CdZnCl4 [#13]
functional: HSE06+D3
E_form: -1.3 eV/atom

Rh5In6 [P4/mmm]
functional: PBE
rigidity modulus: 44.5 GPa
modulus of elasticity in tension: 120 GPa

RbGeF3 [R3c]
functional: r2SCAN
E_form: -2.6 eV/atom

lithium orthothiostannate (Li4SnS4) [#15]
functional: PBEsol
E_form: -1.0 eV/atom

Rb2AuICl3 [#65]
functional: r2SCAN+rVV10
cell volume per atom: 33 Å3/atom

Li2SrAs [P4/nmm]
functional: r2SCAN+rVV10
cell volume per atom: 24 Å3/atom

Cs2TiVCl6 [P-3m1]
functional: r2SCAN+U
remark: the magnetic order is undecided
maximum local magnetic moment: 2.47 Bohr magnetons

Na2Li2CaP2 [#166]
functional: r2SCAN
E_form: -0.8 eV/atom

AgFeV2O7 [P-1]
functional: r2SCAN+U
D_calc: 4.42 g/cm3
ΔE vs. competing phases: -3 meV/atom

Ga4P5H3 [#1]
functional: HSE06
calculated minimum direct band gap: 2.81 eV

Gd2AuON [#156]
functional: r2SCAN
D_calc: 9.40 g/cm3
cohesion energy: 5.83 eV/atom

MgFeCrO4 [#74]
functional: r2SCAN+U
maximum local magnetic moment: 4.01 Bohr magnetons
net magnetization: 0.31 T
energy change from FM to the most stable non-FM ordering: -38 meV per magnetic atom

Hf2Ni2P [Cmcm]
functional: r2SCAN
cell volume per atom: 15 Å3/atom

Li4Pt2AlPb [#122]
functional: r2SCAN
cell volume per atom: 15 Å3/atom

CsMnVO4 [I-4]
functional: r2SCAN+U
E_form: -2.3 eV/atom

Ag5Au3Hg4P8 [P2/m]
functional: r2SCAN+rVV10
D_calc: 8.54 g/cm3
ΔE vs. competing phases: 22 meV/atom
cohesion energy: 2.99 eV/atom

KFeCl3 [#62]
functional: r2SCAN+U
remark: the magnetic order is undecided
maximum local magnetic moment: 3.57 Bohr magnetons
net magnetization: 0.00 T
energy change from FM to the most stable non-FM ordering: 0.0 meV per magnetic atom
experimental value: ordered moment 4.1 μB (for Fe, 4.2 K, neutron diffraction)

Sr2FeRhO6 [I4/m]
functional: r2SCAN
remark: the magnetic order is undecided
maximum local magnetic moment: 3.69 Bohr magnetons
net magnetization: 0.66 T
Fermi-level spin polarization magnitude: 45 %
energy change from FM to the most stable non-FM ordering: 2 meV per magnetic atom

Mg3TeS2 [#36]
functional: DD-RSH-CAM with spin-orbit coupling
calculated band gap: 4.4 eV

PaBeSi [P63/mmc]
functional: r2SCAN
E_form: -0.5 eV/atom

Na4LiF5 [I4/mmm]
functional: r2SCAN
r2SCAN electronic dielectric constant: 1.84

FeCoIr2 [#25], transition: Néel
functional: r2SCAN linear response
molecular-field Néel point from a linear-response calculation: 1489 K
θCW (linear response): 394 K
energy width of the spin-wave dispersion from a linear-response (LR) calculation: 483 meV
linear-response magnon speed: 63.8 km/s

CaIn2Te2I2 [#156]
functional: r2SCAN+rVV10
D_calc: 4.90 g/cm3
ΔE vs. competing phases: 7 meV/atom
cohesion energy: 3.24 eV/atom

Ba3Fe4O8Br2 [R-3]
functional: PBE
net magnetic moment μ: 0.0 μB per atom